Simulation summary

When lutetium-doped wurtzite AlN (33.3% of cation sites) (zero pressure, one Al32Lu16N48 SQS, single-domain state) is calculated with r²SCAN (remark: the same calculation in r2SCAN+rVV10 missed its lab check), the d33 is 16.2 pm/V, the d31 is -6.5 pm/V, the d15 is -3.3 pm/V and the d33,f of a substrate-clamped film along the c axis is 9.11 pm/V.

When wurtzite AlN doped with 8.33% Y on the cation sites, with the dopants aligned in continuous columns along the c axis (Al44Y4N48 supercell, zero stress, monodomain) is calculated with r2SCAN+rVV10 (remark: this method missed its lab check), the d33 is 5.8 pm/V, the d31 is -2.5 pm/V, the d15 is -3.5 pm/V and the d33,f of a substrate-clamped film along the c axis is 4.29 pm/V.

We ran HSE06 on wurtzite-type AlN doped with calcium on 2.08% of the cation sites and oxygen on 2.08% of the anion sites (zero pressure, one Al47CaN47O SQS, single-domain state) (remark: the same calculation in r2SCAN+rVV10 missed its lab check) and found that its d33 is 5.8 pm/V, its d31 is -2.3 pm/V, its d15 is -2.8 pm/V and its d33,f of a substrate-clamped film along the c axis is 4.33 pm/V.

We ran GGA-PBEsol on HfO2 (Pca2₁) doped with Ti at 12.5% of the cation sublattice (at zero stress, single quasirandom Hf28Ti4O64 supercell without domain walls, tensor axes: 1 long axis, 3 along P (P = 0 in fluorite)) (remark: not checked against measurements; functionals disagree widely) and found that its d33 is -2.4 pm/V and its d33,f of a substrate-clamped film along the c axis is -4.78 pm/V.

We ran GGA-PBEsol on (Li, Ga)-codoped w-ZnO with Li on 8.33% and Ga on 8.33% of cation sites (zero pressure, one Zn40Li4Ga4O48 SQS, single-domain state) (remark: the same calculation in r2SCAN+rVV10 missed its lab check) and found that its d33 is 12.6 pm/V, its d31 is -6.1 pm/V, its d15 is -13.0 pm/V and its d33,f of a substrate-clamped film along the c axis is 6.44 pm/V.

When wurtzite Zn0.67Mg0.33O:Sn with 2.08% cation-site substitution and 2.08% of cation sites vacant for charge compensation (zero pressure, one Zn30Mg16SnO48 SQS, single-domain state) is calculated with HSE06 (remark: the same calculation in r2SCAN+rVV10 missed its lab check; uncertain, as one strain is very soft; linear only in small strains; functionals disagree widely), the d33 is 21.1 pm/V.

When oxygen-deficient, strontium-doped ZrO2 in the polar Pca21 structure (compensating vacancies on 3.12% of O sites, dopants on 6.25% of cation sites and filling adjacent cation layers one by one along the c axis) (stress-free Zr30Sr2O62 cell, monodomain, 1 = long axis, 3 = polarization direction with fluorite as the nonpolar reference) is calculated with GGA-PBEsol (remark: not checked against measurements; functionals disagree widely), the d33 is -1.1 pm/V and the d33,f of a substrate-clamped film along the c axis is -3.05 pm/V.

We ran r2SCAN+rVV10 on polar orthorhombic (Pca21) Hf0.5Zr0.5O2 with Ti on 25% of the cation sites (stress-free, one quasi-random Hf12Zr12Ti8O64 cell, single domain, axis 1 the long one and 3 along the polarization as counted from fluorite) (remark: not checked against measurements) and found that its d33 is -4.6 pm/V, its d31 is -23.8 pm/V, its d32 is -4.1 pm/V, its d15 is -19.3 pm/V, its d24 is 8.2 pm/V and its d33,f of a substrate-clamped film along the c axis is -7.66 pm/V.

We ran r2SCAN+rVV10 on wurtzite-type Al0.75Sc0.25N doped with magnesium on 2.08% of the cation sites and oxygen on 2.08% of the anion sites (zero pressure, one Al35Sc12MgN47O SQS, single-domain state) (remark: this method missed its lab check) and found that its d33 is 15.9 pm/V, its d31 is -5.9 pm/V, its d15 is -2.7 pm/V and its d33,f of a substrate-clamped film along the c axis is 9.52 pm/V.

We ran GGA-PBEsol on orthorhombic Pca21 ZrO2 in which La atoms clustered next to one another take 12.5% of the metal sites and 3.12% of the O atoms are removed to balance the charge (stress-free Zr28La4O62 cell, monodomain, 1 = long axis, 3 = polarization direction with fluorite as the nonpolar reference) (remark: not checked against measurements; the polar phase is strongly distorted; uncertain, as one strain is very soft) and found that its d33 is 4.1 pm/V, its d31 is 5.2 pm/V, its d32 is -4.6 pm/V, its d15 is 10.9 pm/V and its d24 is 18.1 pm/V.

We ran GGA-PBEsol on (Ca, Ge)-codoped w-AlN with Ca on 12.5% and Ge on 12.5% of cation sites (zero pressure, one Al36Ca6Ge6N48 SQS, single-domain state) (remark: the same calculation in r2SCAN+rVV10 missed its lab check) and found that its d33 is 7.0 pm/V, its d31 is -3.0 pm/V, its d15 is -4.4 pm/V and its d33,f of a substrate-clamped film along the c axis is 4.89 pm/V.

We ran r²SCAN on lanthanum-doped wurtzite AlN (8.33% of cation sites) (zero pressure, one Al44La4N48 SQS, single-domain state) (remark: the same calculation in r2SCAN+rVV10 missed its lab check) and found that its d33 is 5.9 pm/V, its d31 is -2.5 pm/V, its d15 is -4.3 pm/V and its d33,f of a substrate-clamped film along the c axis is 4.31 pm/V.

When yttrium-doped wurtzite GaN (16.7% of cation sites) (zero pressure, one Ga40Y8N48 SQS, single-domain state) is calculated with GGA-PBEsol (remark: the same calculation in r2SCAN+rVV10 missed its lab check), the d33 is 8.0 pm/V, the d31 is -3.6 pm/V, the d15 is -4.7 pm/V and the d33,f of a substrate-clamped film along the c axis is 5.05 pm/V.

We ran r2SCAN+rVV10 on polar orthorhombic (Pca21) Hf0.25Zr0.75O2 with Ce on 6.25% of the cation sites (stress-free, one quasi-random Zr23Hf7Ce2O64 cell, single domain, axis 1 the long one and 3 along the polarization as counted from fluorite) (remark: not checked against measurements) and found that its d33 is -2.9 pm/V, its d31 is -2.3 pm/V, its d32 is -2.8 pm/V, its d15 is -2.4 pm/V, its d24 is 8.0 pm/V and its d33,f of a substrate-clamped film along the c axis is -4.62 pm/V.

When the polar Pca2₁ phase of Hf0.5Zr0.5O2 with 3.12 cat.% Zn and compensating vacancies on 1.56% of O sites (at zero stress, single quasirandom Zr16Hf15ZnO63 supercell without domain walls, tensor axes: 1 long axis, 3 along P (P = 0 in fluorite)) is calculated with r²SCAN (remark: not checked against measurements), the d33 is -1.3 pm/V, the d31 is -3.8 pm/V, the d32 is -2.6 pm/V, the d15 is -3.3 pm/V, the d24 is 7.8 pm/V and the d33,f of a substrate-clamped film along the c axis is -3.17 pm/V.

When polar orthorhombic (Pca21) HfO2 with In on 6.25% of the cation sites and Nb on 6.25% of the cation sites (stress-free, one quasi-random Hf28In2Nb2O64 cell, single domain, axis 1 the long one and 3 along the polarization as counted from fluorite) is calculated with GGA-PBEsol (remark: not checked against measurements), the d33 is -2.0 pm/V, the d31 is -3.9 pm/V, the d32 is -1.6 pm/V, the d15 is -3.1 pm/V, the d24 is 8.0 pm/V and the d33,f of a substrate-clamped film along the c axis is -3.64 pm/V.

When ZrO2 (Pca2₁) doped with Ge at 9.38% of the cation sublattice (at zero stress, single quasirandom Zr29Ge3O64 supercell without domain walls, tensor axes: 1 long axis, 3 along P (P = 0 in fluorite)) is calculated with LDA (remark: not checked against measurements; uncertain, as one strain is very soft), the d33 is -3.9 pm/V, the d31 is -0.9 pm/V, the d32 is -3.9 pm/V, the d15 is -4.6 pm/V and the d24 is 21.4 pm/V.

When Y,Ge-codoped polar orthorhombic (Pca2_1) Hf0.5Zr0.5O2 with Y on 6.25% and Ge on 3.12% of the cation sites and compensating vacancies on 1.56% of the O sites (at zero stress, single quasirandom Zr15Hf14Y2GeO63 supercell without domain walls, tensor axes: 1 long axis, 3 along P (P = 0 in fluorite)) is calculated with r²SCAN (remark: not checked against measurements; functionals disagree widely), the d33 is -0.7 pm/V and the d33,f of a substrate-clamped film along the c axis is -2.30 pm/V.

When (Li, P)-codoped w-AlN with Li on 8.33% and P on 8.33% of cation sites (zero pressure, one Al40Li4P4N48 SQS, single-domain state) is calculated with LDA (remark: the same calculation in r2SCAN+rVV10 missed its lab check), the d33 is 7.5 pm/V, the d31 is -3.0 pm/V, the d15 is -3.1 pm/V and the d33,f of a substrate-clamped film along the c axis is 5.30 pm/V.

When wurtzite Al0.75Sc0.25N with Zn on 6.25% of the cation sites and compensating vacancies on 2.08% of the N sites (zero pressure, one Al33Sc12Zn3N47 SQS, single-domain state) is calculated with HSE06 (remark: the same calculation in r2SCAN+rVV10 missed its lab check), the d33 is 13.6 pm/V, the d31 is -5.1 pm/V, the d15 is -3.1 pm/V and the d33,f of a substrate-clamped film along the c axis is 8.51 pm/V.

We ran LDA on (Na, Al)-codoped w-ZnO with Na on 4.17% and Al on 4.17% of cation sites (zero pressure, one Zn44Na2Al2O48 SQS, single-domain state) (remark: the same calculation in r2SCAN+rVV10 missed its lab check) and found that its d33 is 11.8 pm/V, its d31 is -5.9 pm/V, its d15 is -13.6 pm/V and its d33,f of a substrate-clamped film along the c axis is 5.68 pm/V.

When polar orthorhombic (Pca21) ZrO2 with La on 6.25% of the cation sites and compensating vacancies on 1.56% of the O sites, with the dopants filling adjacent cation planes in turn, normal to the polar phase's b axis (stress-free, Zr30La2O63 cell, single domain, axis 1 the long one and 3 along the polarization as counted from fluorite) is calculated with HSE06 (remark: not checked against measurements), the d33 is -1.7 pm/V, the d31 is -6.0 pm/V, the d32 is -2.1 pm/V, the d15 is -7.4 pm/V, the d24 is 6.9 pm/V and the d33,f of a substrate-clamped film along the c axis is -3.87 pm/V.

When polar o-ZrO2 co-doped on the cation sublattice with La (12.5%) and Ta (12.5%) (at zero stress, single quasirandom Zr24La4Ta4O64 supercell without domain walls, tensor axes: 1 long axis, 3 along P (P = 0 in fluorite)) is calculated with LDA (remark: not checked against measurements; uncertain, as one strain is very soft; functionals disagree widely), the d33 is -2.6 pm/V.

We ran r2SCAN+rVV10 on Gd,Sc-codoped polar orthorhombic (Pca2_1) ZrO2 with Gd on 6.25% and Sc on 6.25% of the cation sites and compensating vacancies on 3.12% of the O sites (at zero stress, single quasirandom Zr28Gd2Sc2O62 supercell without domain walls, tensor axes: 1 long axis, 3 along P (P = 0 in fluorite)) (remark: not checked against measurements; a more distorted form of the stress-free polar phase is lower) and found that its d33 is -2.1 pm/V, its d31 is 0.9 pm/V, its d32 is -4.2 pm/V, its d15 is -0.2 pm/V, its d24 is 10.5 pm/V and its d33,f of a substrate-clamped film along the c axis is -3.26 pm/V.